DFT results

RuPdBaSiGe (C222, orthorhombic) ((1,1) superlattice) was studied in rMS-RPBEl, where its 589 nm reflectivity equals 44.89 %, its index of refraction n for 589 nm light equals 2.914, its Im(ñ) at 589 nm equals 2.414, its index of refraction n for 193 nm light equals 1.696 and its Im(ñ) at 193 nm equals 1.597.
Within DFT (r2SCAN), Zn4S2SeTe (P-4m2, tetragonal) is found to have an average volume per atom of 22.4 Å3/atom.
In2PdCuAu6 (P3m1, trigonal) ((2,2) superlattice) was studied in PET-OMat-S (machine-learned potential), where its average volume per atom equals 20.1 Å3/atom.
Within DFT (PBEsol), ZnMnSr2O2SeS (P3m1, trigonal) ((2,2) superlattice) (remark: doubtful: the result may have an error that comes from the set-up or the analysis) is found to have a strong-absorption onset (α = 10 μm⁻¹) of 3.199 eV.